According to rev-vdW-DF2//r²SCAN+rVV10, the reaction C2H5S* + H2 → C2H6S + H* at a full inhibitor layer of diethyl sulfide (bound by Et2S → C2H5S* + C2H5*; 2.5 per nm²) on Ru(0001) (clean surface) (slab cell with a surface area of 1.57 nm²) (remark: r2SCAN+rVV10 missed its lab check on layers' densities and losses; a bond of the adsorbed molecule is much longer than in the gas; the reference surface relaxed to a lower form) has a barrier height measured from the adsorbed state of 1.27 eV.

At the transition-state theory on optB88-vdW//r²SCAN+rVV10 level, tris(methylcyclopentadienyl)yttrium adsorbed on a full inhibitor layer of aniline (bound by aniline + OH* → C6H6N* + H2O; 4.2 per nm²), less one molecule per cell, on a-HfO2 (6.7 OH/nm²) (1.19 nm² supercell, gas pressure 10 Pa) (remark: not checked against measurements; one patch of a glass that a learned potential made; with estimated vibrations) shows a log10 θ_mol,eq (fractional, non-reactive) at 250 °C of -3.4.

At the transition-state theory on rev-vdW-DF2//r²SCAN+rVV10 level, H2O adsorbed on a full inhibitor layer of acetic acid (bound by AcOH → C2H3O2* + ½ H2; 6.8 per nm²) on Co(0001) (clean surface) (slab cell with a surface area of 1.47 nm²) (remark: r2SCAN+rVV10 missed its lab check on layers' densities and losses) shows an activation energy for molecular desorption from the Arrhenius equation at 250 °C of 0.43 eV, a common logarithm of k_des in s⁻¹ for the molecularly adsorbed species leaving intact at 150 °C of 11.3, a common logarithm of k_des in s⁻¹ for the molecularly adsorbed species leaving intact at 250 °C of 12.3 and a common logarithm of k_des in s⁻¹ for the molecularly adsorbed species leaving intact at 350 °C of 13.0.

According to transition-state theory on r²SCAN+rVV10, the reaction [C3H4F3S]* + MoCl5 → Cl* + [C3H4F3S]MoCl4 at a full inhibitor layer of CF3C2H4SH (bound by CF3C2H4SH → C3H4SF3* + ½ H2; 5.6 per nm²), less one molecule per cell, on TiN(100) (clean surface) (1.78 nm² supercell, gas pressure 10 Pa) (remark: not checked against measurements; from a constrained structure, not a true saddle; its electronic state is in doubt; the top may be a constrained point on the way into the layer; with estimated vibrations) has an Arrhenius activation energy of the reaction from the adsorbed state at 400 °C of 1.06 eV, a log10 of the prefactor of the reaction from the adsorbed state in s⁻¹ at 400 °C of 11.2 and a log10 of the surface reaction rate constant relative to the adsorbed state, k in s⁻¹, T = 400 °C of 3.2.

At the transition-state theory on HSE06-D3(BJ)//r²SCAN+rVV10 level, the reaction Si-H* + MoOCl4 → Si-(MoOCl4·H)* on Si(100)-(2×1), with one H on each dimer atom (1.18 nm² cell, gas at 10 Pa) (remark: r2SCAN+rVV10 missed its lab check on sticking probabilities; a higher saddle may lie on the way; an electron probably moves on adsorption; its electronic state is in doubt; with estimated vibrations) shows a log10 of the surface reaction rate constant relative to the adsorbed state, k in s⁻¹, T = 250 °C of 6.5.

At the ωB97M-V//r²SCAN+rVV10 level, tris(tert-butoxy)(hydroxy)silane adsorbed on a full inhibitor layer of (dimethylamino)trimethylsilane (bound by SiMe3(NMe2) + H* → SiC3H9* + C2H7N; 2.8 per nm²) on a-SiO2 (4.1 OH/nm²) (slab cell with a surface area of 1.45 nm²) (remark: not checked against measurements; one patch of a glass that a learned potential made; the slab has a lower form) shows a molecular ΔE_ads (negative for binding) of -0.83 eV.

At the optB88-vdW//r²SCAN+rVV10 level, the reaction HfCl4 → HfCl3* + Cl* at a full inhibitor layer of butanoic acid (bound by nPrCOOH → C4H7O2* + ½ H2; 6.1 per nm²), less one molecule per cell, on Cu(111) (clean surface) (slab cell with a surface area of 1.48 nm²) (remark: not checked against measurements; the inhibitors move aside, over an unknown barrier) shows a ΔE_rxn (separated reactants → adsorbed products) of -1.37 eV.

According to transition-state theory on optB88-vdW//r²SCAN+rVV10, the reaction N-H* + Hf(NMe2)4 → N-Hf(NMe2)3* + HNMe2 (Hf(NMe2)4 = tetrakis(dimethylamido)hafnium) at a full inhibitor layer of phenol (bound by phenol → C6H5O* + H*; 1.7 per nm²) on a-Si3N4 with 4.3 NH2/nm² and 4.3 NH/nm² (1.16 nm² supercell, gas pressure 10 Pa) (remark: not checked against measurements; its edge-sharing tetrahedra may be unusually reactive; one patch of a glass that a learned potential made; the slab has a lower form; with estimated vibrations) has an Arrhenius activation energy of the reaction from the adsorbed state at 250 °C of 0.85 eV, a log10 of the surface reaction rate constant relative to the adsorbed state, k in s⁻¹, T = 250 °C of 2.4, a log10 k_r (reverse reaction, k_r in s⁻¹) at 250 °C of 10.8 and a log10 of the reactive uptake coefficient at 250 °C of -4.2.